First-principles data

Hf2ZrNi4Sb4 in I-42m by r²SCAN (remark: doubtful) → hole mass (harmonic mean over directions) 0.591 m_e
Cs$_3$Rb$_5$S$_4$ in #6 by PBEsol (remark: doubtful) → hole mass (harmonic mean over directions) 2.482 m_e
Li2TaNbO6 in Imm2 by PBEsol → hole mass (harmonic mean over directions) 1.653 m_e
Na$_4$Li$_2$PSb in #38 by LDA → hole mass (harmonic mean over directions) 0.594 m_e